{"formula": "Lu4SnC2Bi", "sg": "P-6m2", "xc": "DFT-r2SCAN", "DOS near EF (about ±0.2 eV) [states/eV per atom]": 0.312, "G_VRH [GPa]": 56.29, "Hill-averaged Young's modulus [GPa]": 140.2, "elastic modulus C11 [GPa]": 168.3, "elastic modulus C12 [GPa]": 51.51, "elastic modulus C13 [GPa]": 53.00}
{"formula": "Ga₃In₂As₄Sb", "sg": "Imm2", "xc": "WC", "mean atomic volume [Å3/atom]": 27}
{"formula": "K₃O₄F", "sg": "I4/mmm", "xc": "DFT-PBEsol", "enthalpy of formation [eV per atom]": -1.3}
{"formula": "Ba₂Rh₂Zn", "sg": "R3̄m", "case": "ε_biax = -2.4% in the (0001) plane", "xc": "DFT-r2SCAN", "ε⊥ (normal to the (0001) plane) [%]": 2.052}
{"formula": "MgCu₂In₂S₅", "sg": "Cm", "case": "ε_biax = +3% in the (010) plane", "xc": "DFT-PBEsol", "elastic strain energy [meV per atom]": 13.82, "mean in-plane normal stress in the tension-positive convention [GPa]": 3.443}
{"formula": "TaZnAg", "sg": "P4/nmm", "xc": "PET-OMat-S (machine-learned potential)", "mean atomic volume [Å3/atom]": 17}
{"formula": "Zr₆C₃N₂", "sg": "C2/m", "xc": "DFT-PBEsol", "remark": "without LO-TO splitting", "ω_max(Γ) [cm^-1]": 644}
{"formula": "Rb₂Mg₂PSb", "sg": "P4mm", "xc": "DFT-PBEsol", "hole conductivity effective mass (directional harmonic mean) [mₑ]": 0.529, "G_VRH [GPa]": 16.38, "Hill-averaged Young's modulus [GPa]": 40.06, "elastic modulus C11 [GPa]": 60.30, "elastic modulus C12 [GPa]": 7.81}
{"formula": "W₂S₃Te", "sg": "P3m1", "case": "+1% uniaxial deformation along [112̄0]", "xc": "B1WC", "calculated Eg [eV]": 1.0}
{"formula": "CsInS2", "sg": "C2/c", "case": "on the lattice of CsGaS2", "xc": "DFT (LDA)", "calculated min. direct gap [eV]": 2.356}
{"formula": "Mg₃Y₃Zn₂Al", "sg": "P6̄2m", "xc": "DFT-HSE06", "calculated Eg [eV]": 0.0}
{"formula": "Ta₃Cr", "sg": "Immm", "xc": "DFT-r2SCAN", "lowest ω_opt(Γ) (< 0 if imaginary) [cm^-1]": 132.8}